First-principles data

Crystal; Space group; Case; Theory; Remark; Result
Au4 Cu5 Zn1; C2/m, No. 12; -; BLYP; -; average DOS within approximately ±0.2 eV of the Fermi level 0.269 states/eV per atom
Cu6Al; R-3m; (11-20) surface, 5.2 Å film; HISS; -; calculated Eg 0.00 eV
Np1 O4 Se4 Th3; I4mm, No. 107; -; DFT-PBEsol; doubtful; "average DOS within approximately ±0.4 eV of the Fermi level 0.558 states/eV per atom; spin polarization around the Fermi energy 95.86 %"
Au1 Pd3 Sn6; R-3m, No. 166; (11-20) face, 4.4 Å thick film; DFT-HSE06; -; average DOS within approximately ±0.2 eV of the Fermi level 0.426 states/eV per atom